First-principles data

Within r2SCAN ΔSCF, a Zr atom (bonded to 5 O at 2.01 to 2.19 Å; 2.1 Å from the defect's centre; 3.0 Å into the orthorhombic Hf0.5Zr0.5O2 from the electrode's outer plane that the polarization points away from) at an O vacancy (4.0 Å into the orthorhombic Hf0.5Zr0.5O2 from the electrode's outer plane that the polarization points away from) in a stack of TiN(111)/orthorhombic Hf₀.₅Zr₀.₅O₂/TiN(111) stack with 5.6 additional O atoms per nm² (remark: atoms' shifts narrowly missed their lab check; one small model of the interface; the oxide has a head-to-head domain wall; a final state screened by an electron from the metal, up to 1 eV under the poorly screened one; the oxide's binding energies are probably too high) is found to have an EB^F(Zr 3d, solid) − EB^V(Zr 3d, ZrF₄ gas) of -9.62 eV.
A Zr atom (bonded to 5 O at 2.05 to 2.18 Å and 1 N at 2.72 Å; 2.4 Å from the defect's centre; 2.7 Å into the amorphous ZrO2 from the electrode's outer plane) at an O vacancy (1.9 Å into the amorphous ZrO2 from the electrode's outer plane) in a stack of TiN(001)/a-ZrO₂/TiN(001) MIM structure with 5.2 added oxygen atoms per nm² was studied in PBEsol ΔSCF on r2SCAN geometries (remark: atoms' shifts narrowly missed their lab check; one small model of the interface; a lower structure may be missing; a final state screened by an electron from the metal, up to 1 eV under the poorly screened one; the oxide's binding energies are probably too high), where its EB^F(Zr 3d, solid) − EB^V(Zr 3d, ZrF₄ gas) equals -9.32 eV.